Calculated properties

When LaZn2Ga (#38) is calculated with DFT (r2SCAN), the electrons per atom (filled shells, La 5d) is 2.7, the band centre from the Fermi level (filled shells, La 5d) is -2.32 eV, the electrons per atom (filled shells, La 4f) is 0.2, the band centre from the Fermi level (filled shells, La 4f) is -1.50 eV, the electrons per atom (filled shells, Zn 3d) is 9.9 and the band centre from the Fermi level (filled shells, Zn 3d) is -7.46 eV.
We ran r²SCAN+rVV10 on EuAu3(CN)6·3H2O (#193) and found that its electrons per atom (filled shells, Eu 5d) is 1.2, its band centre from the Fermi level (filled shells, Eu 5d) is -4.75 eV, its electrons per atom (filled shells, Eu 4f) is 6.4, its band centre from the Fermi level (filled shells, Eu 4f) is -1.03 eV, its electrons per atom (filled shells, Au 5d) is 9.5 and its band centre from the Fermi level (filled shells, Au 5d) is -3.47 eV.
We ran DFT (r2SCAN) on AgGa9Al2 (#12) and found that its electrons per atom (filled shells, Al 3p) is 1.9 and its band centre from the Fermi level (filled shells, Al 3p) is -4.14 eV.
When Rh2SiSb (P21/m) is calculated with DFT (r2SCAN), the electrons per atom (filled shells, Sb 5p) is 3.2 and the band centre from the Fermi level (filled shells, Sb 5p) is -4.29 eV.
When ZrMoO5 (#15) is calculated with DFT (r2SCAN), the electrons per atom (filled shells, Zr 4d) is 1.7, the band centre from the valence band top (filled shells, Zr 4d) is -3.21 eV, the electrons per atom (filled shells, Mo 4d) is 3.4, the band centre from the valence band top (filled shells, Mo 4d) is -5.08 eV, the electrons per atom (filled shells, O 2p) is 4.8 and the band centre from the valence band top (filled shells, O 2p) is -2.99 eV.
We ran DFT (r2SCAN) on BaBOF3 (#14) and found that its electrons per atom (filled shells, Ba 5p) is 5.9, its band centre from the valence band top (filled shells, Ba 5p) is -9.21 eV, its electrons per atom (filled shells, B 2p) is 0.9, its band centre from the valence band top (filled shells, B 2p) is -5.27 eV, its electrons per atom (filled shells, O 2p) is 5.0 and its band centre from the valence band top (filled shells, O 2p) is -2.14 eV.
We ran DFT (r2SCAN) on NbNi12Sn3 (P4/mmm) and found that its electrons per atom (filled shells, Nb 4d) is 4.3, its band centre from the Fermi level (filled shells, Nb 4d) is -3.73 eV, its electrons per atom (filled shells, Ni 3d) is 8.9, its band centre from the Fermi level (filled shells, Ni 3d) is -2.10 eV, its electrons per atom (filled shells, Sn 5s) is 1.5 and its band centre from the Fermi level (filled shells, Sn 5s) is -8.79 eV.
When CaCoZnGa2 (#123) is calculated with DFT (r2SCAN), the electrons per atom (filled shells, Co 3d) is 8.0, the band centre from the Fermi level (filled shells, Co 3d) is -2.26 eV, the electrons per atom (filled shells, Zn 3d) is 10, the band centre from the Fermi level (filled shells, Zn 3d) is -7.33 eV, the electrons per atom (filled shells, Ga 4s) is 1.4 and the band centre from the Fermi level (filled shells, Ga 4s) is -6.43 eV.
When U(BH4)4 (#63) is calculated with r²SCAN+rVV10, the electrons per atom (filled shells, H 1s) is 0.9 and the band centre from the valence band top (filled shells, H 1s) is -4.51 eV.
We ran DFT (r2SCAN) on Ti2V4Ga3N3 (C2/c) and found that its electrons per atom (filled shells, Ti 3d) is 2.7, its band centre from the Fermi level (filled shells, Ti 3d) is -2.90 eV, its electrons per atom (filled shells, V 3d) is 3.8, its band centre from the Fermi level (filled shells, V 3d) is -2.45 eV, its electrons per atom (filled shells, Ga 4s) is 1.2 and its band centre from the Fermi level (filled shells, Ga 4s) is -6.73 eV.
When Sc12CuIn3 (P4/mmm) is calculated with DFT (r2SCAN), the electrons per atom (filled shells, Sc 3d) is 1.9, the band centre from the Fermi level (filled shells, Sc 3d) is -1.05 eV, the electrons per atom (filled shells, Cu 3d) is 9.7, the band centre from the Fermi level (filled shells, Cu 3d) is -2.87 eV, the electrons per atom (filled shells, In 5s) is 1.3 and the band centre from the Fermi level (filled shells, In 5s) is -5.85 eV.
When AcMnTeO6 (#9) is calculated with r²SCAN+U, the electrons per atom (filled shells, Mn 3d) is 4.9, the band centre from the valence band top (filled shells, Mn 3d) is -3.87 eV, the electrons per atom (filled shells, Ac 6d) is 0.9, the band centre from the valence band top (filled shells, Ac 6d) is -4.14 eV, the electrons per atom (filled shells, Ac 5f) is 0.4 and the band centre from the valence band top (filled shells, Ac 5f) is -3.48 eV.